Calculated properties

the crystalline Ir3Au/a-HfO2 interface was studied in r2SCAN meta-GGA (remark: a learned potential made the glass; this method failed its lab check), where its effective work function equals 5.144 eV.